Simulation summary

At the LDA on r2SCAN+rVV10 geometries level, a free-standing (001) film of 6 cation layers cut from polar orthorhombic (Pca21) ZrO2 (polar axis c, 1×2 cell, with 2 × (OH⁻ added on the positive face and H⁺ added on the negative face), doped with 1 La for Zr and 1 interstitial H per 53 Å² cell, dopants in the outermost cation layer at the polarization's positive face) (remark: not checked against measurements) shows a solution energy (taking up hexagonal La2O3 and H2O and giving off monoclinic ZrO2) of -1.779 eV per La.
According to r2SCAN on HSE06 geometries, Ca on Ga's site next to Si on Ga's site in β-Ga2O3 (space group C2/m) (charge +1, spin 1/2, on the Ga site with 4 O at a mean 1.84 Å and the Ga site with 6 O at a mean 2.00 Å, about C1 symmetry, nucleus: O with 3 Ga at 1.84 to 1.96 Å, 2.84 Å from the atom with the most spin) (remark: in a test radical the isotropic part was over 25% off the all-electron value) has an isotropic ¹⁷O hyperfine coupling a of -14.2 MHz and an axial ¹⁷O hyperfine coupling b (A∥ = a + 2b) of -13.0 MHz.
At the DD-r2SCAN + one-dimensional multiphonon theory with HSE06 coupling level, the Au–Cr complex (Au_Si–Cr_i) in Si-I (net spin moment: 3 μB for charge 0, 4 μB for charge -1) (remark: from an extrapolated curve; such values missed their lab check badly, and real capture can be far faster) shows a direct multiphonon capture cross-section at 300 K (electron capture at charge 0) of 3.8e-15 cm².
At the PBEsol (partly with r2SCAN force constants) + T-matrix level, a Ge dopant on a C site in 4H-SiC (4H polytype, carbon h site, +1 charge state with 1 unpaired spin) (remark: not checked against measurements; the defect's scattering is probably a little low; a charged defect's resonance can depend on the cell's size; leaves out scattering by the defect's spin or reorientation; rough, as its electronic state depends on the k-points; sensitive to a small gap between the defect's levels) shows a lowest resonant phonon-scattering frequency (sharp or broad, from the scattering phase shifts) of 4.5 THz.
According to r2SCAN+rVV10, one H2 molecule on free-standing monolayer 1H-MoSe2 with O in place of one Se of the upper face (in its physisorption well on the upper side) has a calculated gap between the filled and empty levels at Γ (in a periodic sheet of 81 atoms) of 1.53 eV.
According to LAK with a full core hole on r2SCAN geometries, an O atom (neighbours In at 2.13 Å (which has 5 O), In at 2.17 Å (5 O), Zn at 2.20 Å (5 O), In at 2.22 Å (5 O)) in amorphous In-Ga-Zn oxide (In:Ga:Zn = 3:1:2) (defect-free, quenched sample 7, 1 eV broadening, energy scale calibrated to ZnO's measured peak) (remark: not checked against measurements; a learned potential made the glass) has a peak cross-section of the O K-edge absorption (1st of 3 peaks) of 0.76 Mb, a peak cross-section of the O K-edge absorption (2nd of 3 peaks) of 0.83 Mb and a peak cross-section of the O K-edge absorption (3rd of 3 peaks) of 0.59 Mb.
At the DFT-HSE06 level, Hf on Al's site next to N on O's site in α-Al2O3 (space group R-3c) (charge +1, spin 1/2, about C1 symmetry, nucleus: O with 4 Al at 1.87 to 2.01 Å, 2.73 Å from the atom with the most spin) shows a principal ¹⁷O hyperfine value (smallest in size) of -0.81 MHz, a principal ¹⁷O hyperfine value (middle in size) of -0.83 MHz, a principal ¹⁷O hyperfine value (largest in size) of -11.0 MHz and a core-polarization part of the isotropic ¹⁷O hyperfine coupling of 2.51 MHz.
According to DFT-HSE06, a Ni dopant on a Mg site in rock-salt MgO (charge -1, spin 1/2, about D2h symmetry, nucleus: O with 5 Mg at 1.99 to 2.09 Å and 1 Ni at 2.23 Å, 2.23 Å from the atom with the most spin, mean of 2 alike) has a net p spin on the atom (in its PAW sphere) of 0.007 electrons.
According to rev-vdW-DF2 with spin-orbit coupling, a bilayer of PtSSe (S-Pt-Se from the bottom) on PtSSe (Se-Pt-S from the bottom) in AcB CaB stacking (sites lettered from the bottom, anions in capitals) (remark: not checked against measurements) has a calculated band gap of 0.58 eV.
According to rev-vdW-DF2, solid W(C12H21N2)2(NtBu)O (C12H21N2 has SMILES Cc1c(C(C)(C)C)n[n-]c1C(C)(C)C) (molecular solid in P-1, primitive cell of 4 formula units, assumed to pack like the corresponding molybdenum compound) has a mean W-O bond length of 1.748 Å, a mean W-N bond length of 2.079 Å, a shortest intermolecular C-H contact of 2.70 Å, a shortest intermolecular O-H contact of 2.43 Å and a shortest intermolecular C-C contact of 3.30 Å.
According to HSE06 at r2SCAN's lattice, the As–C complex (As_C–C_i) in diamond (C) (charge -1, Cs symmetry, local vibrational mode: the highest of 5 found about its light atoms, mainly a stretch of C-C) (remark: the defect has a further local mode, which wasn't calculated) has a harmonic wavenumber of 1870 cm-1.
According to r2SCAN+rVV10, initially bare Al(100), after adsorbing 3.1 N per nm² (1.27 nm² cell) (remark: a rebuilt layer, which a real surface needn't reach) has a number of broken back bonds in the cell of 10.
According to DFT-r2SCAN, Y diffusion via vacancies in IrO2 (space group P42/mnm) (on the Ir sublattice, in a pair with one Ir vacancy) (remark: this method missed its lab check; a structure wasn't relaxed in its final electronic state) has an activation energy of diffusion at a fixed vacancy concentration of 4.27 eV.
According to r2SCAN+rVV10, a surface O atom (bonded to Ge, and to Zn of the adsorbate; level with the adsorbate-free surface's top heavy atom) beside the adsorbed product of the step O-H* + ZnEt2 → O-ZnEt* + C2H6 on (OH + H)/Ge(100)-(2×1) (one pair per dimer, all OH on one side of the row) (adsorbed at a surface density of 0.78 × 10¹⁴ per cm²) (remark: the product may have lower forms) has a bond length O-Ge of 1.75 Å and a bond length O-Zn (to the adsorbate) of 1.82 Å.
According to DFT (LDA), polar orthorhombic (Pca21) ZrO2 with Sr on 6.25% of the cation sites and Ta on 12.5% of the cation sites (stress-free, one quasi-random Zr26Ta4Sr2O64 cell, uniform polarization reversal with oxygen crossing the cation planes, through Pbcm) (remark: the same calculation in r2SCAN+rVV10 missed its lab check; real films switch at far lower fields) has an intrinsic coercive field from the path's steepest slope (forward) of 13.6 MV/cm and an intrinsic coercive field from the path's steepest slope (backward) of 14.5 MV/cm.
At the r2SCAN+rVV10 level, an isolated Sb adatom at a close-packed step edge of Ag(100) (remark: not checked against measurements) shows an adsorption energy at the step's foot, from the free atom (negative if bound) of -3.488 eV.
At the rev-vdW-DF2 level, the band of the Mo-Cl stretch of Cl bonded to Mo (one mode per cell) at the reacting site before the step O-MoCl3(OH)* + H2O → O-MoCl2(OH)2* + HCl (earlier: MoCl5 binds at O-H and loses Cl as HCl, then H2O replaces the grafted group's Cl with OH, releasing HCl) on α-cristobalite SiO2(101) with 4.9 single silanols per nm² (1.6 nm² cell) (remark: not checked against measurements; less sure, as it couples to atoms that were held) shows an infrared intensity (per cell, field normal to the surface) of 41 km/mol.
According to DFT-HSE06, La on Hf's site next to Si on Hf's site in HfZrO4 (space group Pc) (polar orthorhombic phase, Hf and Zr in alternate (001) planes, charge 0, spin 1/2, about C1 symmetry, nucleus: O with 2 Hf at 2.07 to 2.12 Å and 1 Zr at 2.14 Å, 2.55 Å from the atom with the most spin) (remark: a lower, rearranged state exists) has a principal ¹⁷O hyperfine value (smallest in size) of -0.75 MHz, a principal ¹⁷O hyperfine value (middle in size) of -0.97 MHz, a principal ¹⁷O hyperfine value (largest in size) of -27.2 MHz and a core-polarization part of the isotropic ¹⁷O hyperfine coupling of 7.30 MHz.
According to RPBE on r2SCAN geometries, Re diffusion via vacancies in TiB2 (space group P6/mmm) (on the Ti sublattice, in a pair with one Ti vacancy) (remark: not checked against measurements; may not be converged with the cell's size) has a solute-vacancy binding energy (positive if they attract) of 0.77 eV.
According to DFT-r2SCAN, Mg on Hf's site next to Zr on Hf's site in HfO2 (space group Pca21) (in its lowest form at each charge) (remark: not checked against measurements) has a lowest principal value of the elastic dipole (positive if it expands the crystal) (charge 0) of -2.7 eV, a middle principal value of the elastic dipole (positive if it expands the crystal) (charge 0) of 6.0 eV and a highest principal value of the elastic dipole (positive if it expands the crystal) (charge 0) of 10.6 eV.
At the DFT-r2SCAN level, a Ga atom (bonded to 4 O; 3.77 Å from the defect) at an O vacancy (charge 0; the missing O was bonded to 2 Ga and 1 Zn; nearest metals Ga at 1.7 Å, Ga at 1.7 Å, Zn at 2.8 Å, Ga at 3.2 Å and Ga at 3.3 Å) in amorphous In-Ga-Zn oxide (In:Ga:Zn = 1:3:2) (remark: such values missed their lab check; a learned potential made the glass) shows a quadrupole coupling C_Q of ⁷¹Ga of -7.1 MHz and a field-gradient asymmetry η of 0.73.
According to rev-vdW-DF2, the band of the Zn-O stretch of O bonded to Hf and Zn (mixed with the Zn-O stretch of OH bonded to Hf and Zn; one mode per cell) at the reacting site after the step O-H* + HfCl4 → O-HfCl3* + HCl on (0001) facet of hexagonal wurtzite ZnO hydroxylated to 5.6 bridging OH sites per nm² (lateral cell size 1.1 nm²) (remark: such values missed their lab check in r2SCAN+rVV10; the slab has an unscreened polarization field; the product may have lower forms) has a harmonic wavenumber of 448 cm-1.
According to HSE06//r2SCAN+rVV10, the removal of one surface atom as GaBr3(g) on initially bare (10-10)-oriented GaN after a surface uptake of 6.1 × 10¹⁴ HBr/cm² (lateral cell area of 0.99 nm²) (remark: not checked against measurements; an upper bound) has a removal energy (at the easiest site found, with any ligands taken from the surface) of 3.93 eV.
At the r2SCAN+rVV10//rev-vdW-DF2 level, the surface reaction CH2N_ads → CH2_ads + N_ads on NiSi(010) terminated by both Ni and Si atoms (axis convention b < a < c) (remark: not checked against measurements) shows a reaction energy (each species adsorbed separately) of -1.03 eV.